Simulation summary

At the v2-sregTM level, MgMnSn in P4/nmm (opposite spins on successive (110) layers) shows a magnetic moment per atom of 0.0 μB per atom.